Simulation summary

1. Mn2FeRuO6 in R3: r²SCAN+U cell volume per atom 10.7 Å3/atom
2. Sc2NbO5 in P-1: r2SCAN meta-GGA cell volume per atom 11.9 Å3/atom
3. LaYFe2Rh2GeSi3 in P4mm: r2SCAN meta-GGA cell volume per atom 17.0 Å3/atom
4. SrMnGeO5 in C2/c: r²SCAN+U cell volume per atom 12.1 Å3/atom